Sb2GaAlN4 (space group P3m1) / MACE-MPA-0 (machine-learned potential) (remark: without LO-TO splitting) / highest phonon wavenumber at q = 0 (without LO–TO splitting): 624 1/cm
MoSeTe, two-dimensional structure / LDA (remark: without LO-TO splitting) / highest phonon wavenumber at q = 0 (without LO–TO splitting): 325 1/cm